Calculated properties

Compound	Space group	Case	Theory	Remark	Surface energy [J m⁻²]	expt.
thortveitite-type Cd₂As₂O₇(110) surface	-	10.9 Å film	MACE-MPA-0+D3(BJ) (machine-learned potential)	-	0.55	-
trigonal Al₃AsSb₂(112̄0) surface	P3m1	4.2 Å film	DFT-PBE	doubtful: it includes the strain energy of another functional's geometry	0.48	-
rhombohedral ordered Cd₀.₅Zn₀.₅Se(112̄0) surface	R3m	4.2 Å film	DFT-PBE	-	0.20	-
Ge	P63/mmc	(10-11) surface, 9.3 Å film	DFT-PBE	-	0.34	Ge (Fd-3m): surface energy = 1.06 J/m² ({111} implied)
monoclinic Fe₂Cr₃(100) surface	C2/m	11.4 Å film	PET-OMat-S (machine-learned potential)	-	3.00	-
tetragonal Al₂CuNi(110) surface	P4/mmm	4.1 Å film	PET-OMat-S (machine-learned potential)	-	1.28	-
tetragonal AgMg₂(001) surface	I4/mmm	10.1 Å film	r2SCAN+D3(BJ)	doubtful: it includes the strain energy of another functional's geometry	1.01	-
hexagonal close-packed Y(101̄0) surface	-	18.7 Å film	MEAM (force field)	-	1.59	-